Simulation summary

We ran r2SCAN+rVV10 on monoclinic Tl5Rb3 (C2/c) and found that its spin polarisation of the current, negative for the minority spin is 0.0 %, its root-mean-square Fermi velocity is 4.12 10⁵ m/s, its lowest plasma frequency of any direction is 0.93 eV, its resistivity times mean free path is 67.9 10⁻¹⁶ Ω m², its resistivity times mean free path, along the best axis is 31.6 10⁻¹⁶ Ω m² and its resistivity times mean free path, along the worst axis is 189.6 10⁻¹⁶ Ω m². When cubic Pd2LiSi (Fm-3m) is calculated with r²SCAN, the spin polarisation of the current, negative for the minority spin is 0.0 %, the lowest plasma frequency of any direction is 7.73 eV, the highest plasma frequency of any direction is 7.73 eV, the resistivity times mean free path is 7.4 10⁻¹⁶ Ω m², the resistivity times mean free path, along the best axis is 7.4 10⁻¹⁶ Ω m² and the resistivity times mean free path, along the worst axis is 7.4 10⁻¹⁶ Ω m². When orthorhombic Nb2NiS5 (Cmcm) is calculated with r2SCAN+rVV10, the spin polarisation of the current, negative for the minority spin is 0.0 %, the root-mean-square Fermi velocity is 1.78 10⁵ m/s, the lowest plasma frequency of any direction is 0.14 eV, the resistivity times mean free path is 157.5 10⁻¹⁶ Ω m², the resistivity times mean free path, along the best axis is 65.5 10⁻¹⁶ Ω m² and the highest plasma frequency is 1.28 eV. We ran r2SCAN+rVV10 on Ti2In12N (P-3m1) and found that its spin polarisation of the current, negative for the minority spin is 0.0 %, its root-mean-square Fermi velocity is 7.81 10⁵ m/s, its lowest plasma frequency of any direction is 3.05 eV, its resistivity times mean free path is 12.6 10⁻¹⁶ Ω m², its resistivity times mean free path, along the best axis is 9.6 10⁻¹⁶ Ω m² and its resistivity times mean free path, along the worst axis is 33.8 10⁻¹⁶ Ω m². When rhombohedral Pd3Ba4Si5 (R3) is calculated with PBEsol, the spin polarisation of the current, negative for the minority spin is 0.0 %. When tetragonal Ga2Zr3 (P4/mbm) is calculated with r²SCAN, the spin polarisation of the current, negative for the minority spin is 0.0 %, the lowest plasma frequency of any direction is 2.08 eV, the highest plasma frequency of any direction is 2.46 eV, the resistivity times mean free path is 24.4 10⁻¹⁶ Ω m², the resistivity times mean free path, along the best axis is 21.9 10⁻¹⁶ Ω m² and the resistivity times mean free path, along the worst axis is 31.8 10⁻¹⁶ Ω m². We ran r²SCAN on tetragonal Zr3Te (I-4) and found that its spin polarisation of the current, negative for the minority spin is 0.0 %, its lowest plasma frequency of any direction is 1.23 eV, its highest plasma frequency of any direction is 1.47 eV, its resistivity times mean free path is 43.6 10⁻¹⁶ Ω m², its resistivity times mean free path, along the best axis is 40.1 10⁻¹⁶ Ω m² and its resistivity times mean free path, along the worst axis is 52.9 10⁻¹⁶ Ω m². When Cs2Mo3Te3 (P-6m2) is calculated with r2SCAN+rVV10, the spin polarisation of the current, negative for the minority spin is 0.0 %, the root-mean-square Fermi velocity is 4.06 10⁵ m/s, the lowest plasma frequency of any direction is 0.43 eV, the resistivity times mean free path is 60.8 10⁻¹⁶ Ω m², the resistivity times mean free path, along the best axis is 22.0 10⁻¹⁶ Ω m² and the resistivity times mean free path, along the worst axis is 518.9 10⁻¹⁶ Ω m². We ran r²SCAN on orthorhombic sodium germanide (Cmcm) and found that its spin polarisation of the current, negative for the minority spin is 0.0 %. When rhombohedral Nb5B8Cl2 (R-3m) is calculated with r²SCAN, the spin polarisation of the current, negative for the minority spin is 0.0 % and the difference between the highest and the lowest plasma frequency is 4.97 eV. When orthorhombic Tl3Pt2Pd (Cmmm) is calculated with r2SCAN+rVV10, the spin polarisation of the current, negative for the minority spin is 0.0 %, the root-mean-square Fermi velocity is 8.58 10⁵ m/s, the lowest plasma frequency of any direction is 3.01 eV, the resistivity times mean free path is 15.7 10⁻¹⁶ Ω m², the resistivity times mean free path, along the best axis is 6.9 10⁻¹⁶ Ω m² and the resistivity times mean free path, along the worst axis is 45.4 10⁻¹⁶ Ω m². We ran r²SCAN on cubic Mo3ScC3 (Pm-3m) and found that its spin polarisation of the current, negative for the minority spin is 0.0 %, its lowest plasma frequency of any direction is 4.17 eV, its highest plasma frequency of any direction is 4.17 eV, its mean product of resistivity and mean free path is 14.2 10⁻¹⁶ Ω m², its resistivity times mean free path, along the best axis is 14.2 10⁻¹⁶ Ω m² and its resistivity times mean free path, along the worst axis is 14.2 10⁻¹⁶ Ω m². We ran r2SCAN+rVV10 on monoclinic Bi6NiBr (Cm) and found that its spin polarisation of the current, negative for the minority spin is 0.0 %, its root-mean-square Fermi velocity is 4.51 10⁵ m/s, its lowest plasma frequency of any direction is 0.76 eV, its resistivity times mean free path is 48.6 10⁻¹⁶ Ω m², its resistivity times mean free path, along the best axis is 18.6 10⁻¹⁶ Ω m² and its resistivity times mean free path, along the worst axis is 375.2 10⁻¹⁶ Ω m². When orthorhombic MgBaGe2 (Pnma) is calculated with PBEsol, the spin polarisation of the current, negative for the minority spin is 0.0 % and the ratio of the highest to the middle plasma frequency is 1.3. We ran r²SCAN on orthorhombic V3B4 (Immm) and found that its spin polarisation of the current, negative for the minority spin is 0.0 %, its lowest plasma frequency of any direction is 4.62 eV, its highest plasma frequency of any direction is 5.24 eV, its mean product of resistivity and mean free path is 9.7 10⁻¹⁶ Ω m², its resistivity times mean free path, along the best axis is 8.1 10⁻¹⁶ Ω m² and its resistivity times mean free path, along the worst axis is 10.8 10⁻¹⁶ Ω m². We ran r2SCAN+rVV10 on PtTe (R-3m) and found that its spin polarisation of the current, negative for the minority spin is 0.0 %, its root-mean-square Fermi velocity is 8.70 10⁵ m/s, its lowest plasma frequency of any direction is 5.00 eV, its resistivity times mean free path is 11.5 10⁻¹⁶ Ω m², its resistivity times mean free path, along the best axis is 10.0 10⁻¹⁶ Ω m² and its resistivity times mean free path, along the worst axis is 16.9 10⁻¹⁶ Ω m².